Simulation summary

HSE06-D3(BJ)//r2SCAN+rVV10 run on GaN (0001) slab carrying 0.75 F per top Ga, ligand transfer F* + SiHCl(CH3)2 → Cl* + SiHF(CH3)2, which hands Cl to a top Ga atom (originally bonded to 3 N and 3 F), surface area of 1.40 nm² per cell (remark: r2SCAN+rVV10 missed its lab check on barriers; a barrierless path may exist; a higher saddle may lie on the way; a more strongly bound state lies off this path; other bonds change too; the polar slab has an unscreened field) finished: overall energy barrier, desorption included (largest energy rise from any state to any later state) = 1.33 eV
transition-state theory on r2SCAN+rVV10 run on Ti/Au(111) (single adatom, 1.5% biaxial tensile strain) (remark: not checked against measurements; only a scale, as the barrier is under 3 kT) finished: site-to-site jump frequency per path along the easiest direction at 25 °C = 5e+11 s⁻¹, site-to-site jump frequency per path along the easiest direction at 100 °C = 7.4e+11 s⁻¹, site-to-site jump frequency per path along the easiest direction at 250 °C = 1.2e+12 s⁻¹, site-to-site jump frequency per path along the easiest direction at 400 °C = 1.5e+12 s⁻¹
DD-PBE0 on HSE06 geometries run on α-Al2O3 (space group R-3c), Cl on O's site next to interstitial O, charge 0, spin 1/2, about C1 symmetry, nucleus: O with 3 Al at 1.84 to 1.95 Å and 1 O at 1.86 Å, part of the defect and with the most spin (remark: this charge is never the stable one) finished: isotropic ¹⁷O hyperfine constant A_iso = -69.6 MHz, anisotropic ¹⁷O hyperfine coupling constant b (A∥ = a + 2b) = -86.9 MHz, nuclear quadrupole coupling constant of ¹⁷O = -6.21 MHz, spin density integrated over the atom's Voronoi cell = 0.488 electrons
hybrid DFT (HSE06) run on hafnium zirconate (space group Pc), complex of Ta incorporated on the Hf sublattice and Al incorporated on the Hf sublattice (Ta_{Hf}–Al_{Hf}), polar orthorhombic phase, Hf and Zr in alternate (001) planes, charge +1, spin 1/2, about C1 symmetry, nucleus: Zr with 7 O at 2.01 to 2.37 Å, 2.37 Å from the atom with the most spin (remark: the isotropic part is numerically unsure by about 3 MHz; the isotropic part lacks core polarization) finished: a_iso(⁹¹Zr) = 3.87 MHz